crystal, symmetry, functional, result
AsB5P2Sb2, C2, PET-OMat-S (machine-learned potential), Hill-averaged shear modulus G_H 109.0 GPa; E_Hill 252.1 GPa; Poisson's ratio (Voigt–Reuss–Hill average) 0.157; Vickers hardness predicted by an empirical model 16.45 GPa; longitudinal wave velocity of the polycrystalline aggregate 7.347 km/s; polycrystalline transverse sound velocity 4.687 km/s
CdLi2O4Pb, I-42m, PBEsol, Hill-averaged shear modulus G_H 21.11 GPa; E_Hill 56.32 GPa; elastic stiffness coefficient c11 152.4 GPa; elastic stiffness coefficient c12 70.35 GPa; elastic stiffness coefficient c13 59.79 GPa
SnYZr, P4/nmm, SevenNet-0 (machine-learned potential), Hill-averaged shear modulus G_H 17.24 GPa; E_Hill 48.00 GPa; elastic stiffness coefficient c11 86.05 GPa; elastic stiffness coefficient c12 66.09 GPa; elastic stiffness coefficient c13 65.60 GPa; elastic stiffness coefficient c33 106.6 GPa
CsScSe2, R3m, PBEsol, Hill-averaged shear modulus G_H 24.38 GPa; E_Hill 61.33 GPa; elastic stiffness coefficient c11 70.61 GPa; elastic stiffness coefficient c12 25.88 GPa; elastic stiffness coefficient c13 23.69 GPa